DFT results

compound & space group & functional & ħω_p [eV] & RMS Fermi velocity [×10⁵ m/s] & product of resistivity and mean free path [×10⁻¹⁶ Ω m²] & smallest intraband plasma frequency [eV] & Drude plasma energy (maximum over directions) [eV] & ρλ along the most favorable axis [×10⁻¹⁶ Ω m²] \\
\hline
Al$_2$Ni$_9$Mn & P4/mmm & r2SCAN & 4.21 & 3.64 & 11.7 & 3.79 & 4.41 & 10.7 \\